DFT results

Calculations on the band of the Si-O stretch of O bonded to Hf and Si (mixed with the Hf-O stretch of O bonded to Hf and Si; motion of the slab's own bonds; one mode per cell) at the reacting site before the step O-H* + O-HfBr3* → (O)2HfBr2* + HBr (earlier: HfBr4 binds at O-H and loses Br as HBr) on amorphous SiO2 with 4.1 OH per nm² (1.5 nm² cell) with rev-vdW-DF2 (remark: not checked against measurements; one small patch, and a learned potential made the glass) yield an infrared intensity (per cell, field normal to the surface) of 330 km/mol.